Crystal, Space group, Case, Theory, Remark, Highest zone-center phonon [cm⁻¹]
InGa2AlO6, Cm, -, DFT-PBE, without LO-TO splitting, 732
GaAlP2, R3m, on the lattice of GaAlAs2, PET-MAD-S 1.6 (machine-learned potential), without LO-TO splitting, 377